{"formula": "amorphous HfO2 with 6.7 OH per nm², then modified (OH replaced by Br: 3.3 per nm²)", "case": "recoil ejection of Br from the surface, kick along the outward normal to the Br atom, which has 2 Br-Hf bonds to the surface and lies 2.00 Å below the highest atom, 1.19 nm² cell at 0 K", "xc": "r2SCAN molecular dynamics", "remark": "not checked against measurements; it probably comes clear as an ion, and the cost of making it neutral is counted; a learned potential made the glass", "outward kinetic energy left to the Br once it has escaped (estimated after a recoil of 6.526 eV) [eV]": 0.39}